Calculated properties

compound & case & functional & remark & result \\
\hline
single F_Si defect in the first atomic layer of Co/Si-terminated CoSi(100) & F does not stay on-site when relaxed & rev-vdW-DF2 & - & z(F) − z(top atoms of clean surface) 0.88 Å; displacement Δr of F from its nominal lattice site 1.49 Å; shortest F–Co distance 1.93 Å; QTAIM charge of F -0.65 e; maximum displacement of the host atoms 0.11 Å \\
fluorine incorporated at one Al lattice site 5.8 Å beneath the RuAl(100) surface (Al-terminated) & - & rev-vdW-DF2 & - & z(F) − z(top atoms of clean surface) -5.33 Å; displacement Δr of F from its nominal lattice site 0.46 Å; shortest F–Ru distance 2.29 Å; shortest F–Al distance 2.60 Å; QTAIM charge of F -0.66 e; maximum displacement of the host atoms 0.09 Å \\
F adatom on the mixed Ni/Si-terminated NiSi(111) surface & axes b < a < c, the most weakly bound atom of an adsorbed layer of 5.2 F atoms/nm² (4 per cell), with the others left on the surface, most stable site & rev-vdW-DF2 & - & z(F) − z(top atoms of clean surface) 1.43 Å; shortest F–Si distance 1.64 Å; minimum separation between this F and the remaining F adatoms 3.31 Å; QTAIM charge of F -0.84 e \\
adsorbed F atom on CoSi$_{2}$(111) with Si termination & fluorine coverage of 2.0 nm⁻², most stable position & rev-vdW-DF2 & - & z(F) − z(top atoms of clean surface) 1.67 Å; shortest F–Si distance 1.64 Å; QTAIM charge of F -0.84 e \\
subsurface F interstitial at the Si-terminated C54 TiSi$_{2}$(111) surface & axes a < b < c, the most weakly bound atom of an adsorbed layer of 10.3 F atoms/nm² (7 per cell), with the others left on the surface, most stable site 2.15 to 4.3 Å deep & rev-vdW-DF2 & the clean surface is partly reconstructed; the layer reconstructs the surface, and other reconstructions may be lower; metastable, as a structure with a displaced host atom lies lower & z(F) − z(top atoms of clean surface) -3.37 Å; shortest F–Si distance 1.85 Å; shortest F–Ti distance 2.06 Å; minimum separation between this F and the remaining F adatoms 5.16 Å; QTAIM charge of F -0.93 e \\
subsurface interstitial F under the Al-terminated γ-TiAl(110) surface & indices of the four-atom cell, 1.5 F atoms/nm², most stable site 2.15 to 5 Å deep & rev-vdW-DF2 & - & z(F) − z(top atoms of clean surface) -4.03 Å; shortest F–Al distance 1.87 Å; shortest F–Ti distance 2.11 Å; QTAIM charge of F -1.05 e \\
fluorine incorporated at one Si lattice site 4.5 Å beneath the IrSi(011) surface (Si-terminated) & unit cell with b < a < c & rev-vdW-DF2 & - & z(F) − z(top atoms of clean surface) -4.39 Å; displacement Δr of F from its nominal lattice site 0.49 Å; shortest F–Ir distance 2.18 Å; QTAIM charge of F -0.67 e; maximum displacement of the host atoms 0.24 Å \\